Calculated properties

Formula, Case, Theory, Remark, Result
SiI adsorbed on Mo/Si-terminated tetragonal MoSi2(110), -, rev-vdW-DF2, this method missed its lab check, "formation energy (gas-phase references: SiH4, HI, H2) -1.94 eV"
Zr on S's site in free-standing monolayer 1T-ZrS2, -, rev-vdW-DF2, depends on the cell's size; a carrier spreads over the cell; the same atoms are lower as another defect; not checked against measurements, "formation energy when neutral (from hcp Zr and α-S) 3.70 eV; energy of formation when neutral, zirconium-rich environment 1.35 eV; energy of formation when neutral, sulfur-rich environment 8.40 eV"
α-cristobalite SiO2(101) at a coverage of 4.9 NH2 nm⁻², "band of the twist of NH2 bonded to Hf and Si (mixed with the wag of NH2 bonded to Hf and Si; the lower in wavenumber of 2 such; one mode per cell) at the reacting site after the step N-H* + HfCl4 → N-HfCl3* + HCl, A_cell = 1.6 nm²", rev-vdW-DF2, not checked against measurements; one of several forms of this termination; the product may have lower forms, IR intensity per cell from the dynamic dipole normal to the surface 35 km/mol
pair of neutral Al and Kr atoms in vacuum, lowest unrestricted SCF solution located, scalar-relativistic r2SCAN, -, number of excess majority-spin electrons at a distance of 0.2 Å 1; number of excess majority-spin electrons at a distance of 0.25 Å 1; number of excess majority-spin electrons at a distance of 0.3 Å 5; number of excess majority-spin electrons at a distance of 0.35 Å 3; number of excess majority-spin electrons at a distance of 0.4 Å 3; number of excess majority-spin electrons at a distance of 0.45 Å 3
splitting of CCHCHCCHCC* into co-products CHCHC* and CCHCC* on the (10-15) face of ruthenium, -, harmonic transition-state theory on r2SCAN+rVV10//rev-vdW-DF2, the same calculation in rev-vdW-DF2 missed its lab check on barriers, "log10 of the rate constant of the forward reaction in s⁻¹ at 200 °C 0.3; log10 of the rate constant of the forward reaction in s⁻¹ at 300 °C 2.6; log10 of the rate constant of the forward reaction in s⁻¹ at 400 °C 4.2; log10 of the reverse rate coefficient in s⁻¹ per surface site at 300 °C, for unit coverages of the reacting species 2.0"
clean Pt(111), surface Pt atom (bonded to 12 Pt; 2.3 Å below the surface's top heavy atom; one of 16 alike), RPBE ΔSCF on r2SCAN+rVV10 geometries, -, Pt 4f7/2 core-level binding energy relative to EF (calibrated against one experimental peak) 71.02 eV; XPS chemical shift of Pt 4f7/2 from the substrate component -0.04 eV
dissociative attachment process e + RhHF2 → F⁻ + RhHF in the gas phase, -, ωB97M-V//ωB97X-D3(BJ), not checked against measurements, 0 K thermochemical threshold energy 0.50 eV
one Al atom on a free-standing 1H-TaS2 monolayer with a top-bottom S vacancy pair at the closest possible separation, -, rev-vdW-DF2, not checked against measurements, activation energy for penetration of the sheet from the site where it lands 1.99 eV
NO(ads) on Al3Sc(111) with Al/Sc termination, -, rev-vdW-DF2, this method missed its lab check on binding energies, "ΔG_ads (harmonic approximation, 200 °C, 10 Pa) -1.97 eV; ΔG_ads (harmonic approximation, 300 °C, 10 Pa) -1.71 eV; ΔG_ads (harmonic approximation, 400 °C, 10 Pa) -1.46 eV"
regular C-C bond with added F near the interface of SiO2 on the polar faces of 4H-SiC (model 4), "depth 1.1 Å in the 4H-SiC, SiO2 on Si-face (0001), interface 1", HSE, one site in one model; the passivant doesn't stay bonded at the defect, "total spin magnetisation in charge state -1 0.00 μ_B; d(F–Si), shortest bond of the F atom, q = -1 1.637 Å; IAO charge of the F atom, charge state -1 -0.57 e"
AlMe2Cl adsorbed on amorphous InGaZnO4 with 6.9 OH per nm², "non-dissociative adsorption, θ = 0.86 nm⁻²", rev-vdW-DF2//r2SCAN+rVV10, "not checked against measurements; one small patch, and a learned potential made the glass; counts from the monomer, though the vapour can be largely dimers; the surface is metastable, as it has a lower form; a bond of the surface opens", adsorbate binding energy Eb (more negative = stronger binding) -1.96 eV
gallium antimonide-I, interstitial As atom, DD-RSH-CAM, a lower state may be missing; this method missed its lab check, max. stable charge state q 1 e; lowest stable charge state -1 e
bilayer of H-MoSTe (Te-Mo-S from the bottom) on MoSe2 sliding from AbA BaB to AbA CbC stacking, "stacking sequence read from the bottom up, capital letters denote anions, lattice-matched by strain", DFT-LDA, not checked against measurements, peak interfacial shear stress for layers sliding out of the AbA BaB configuration 1057 MPa
formation of Al(CH3CH(CH2)CH3)2Br* and TaBr4* from Al(CH3CH(CH2)CH3)2* and TaBr5* on the Al termination of Al3Ta(110), -, r2SCAN+rVV10//rev-vdW-DF2, this method puts whole depositions too far uphill, reaction energy at infinite separation of the adsorbed species -1.37 eV
antipolar orthorhombic (Pbca) HfO2, "clamped to the polar phase's (101) plane at 0% biaxial strain, in its own lowest orientation", DFT-LDA, not checked against measurements, computed band gap Eg 4.3 eV
perovskite CaTiO3 with 1 Hf for Ti in 8 formula units, stress-free, DFT-LDA, not checked against measurements, excess energy over a mechanical mixture of 0.875 perovskite CaTiO3 and 0.125 perovskite CaHfO3 38.9 meV per formula unit